First-principles data

Int2 (Al(OH)2(H2O)-PH2 + HBr, Al–P cleavage, AlP cluster model, aq.), 3 further explicit waters, etchant at 1 mol/L, its parts already together, a path on which the metal first binds the new group; at this point: with the bond whole and a new group other than water on the metal | ωB97M-V/SMD//B3LYP-D4 | Al-P Wiberg bond order (bond to the leaving group) 0.40 | intrinsic atomic orbital charge on the central Al 1.21 e | intrinsic atomic orbital charge on the leaving P 0.21 e | Al-Br Wiberg bond order (new bond) 0.77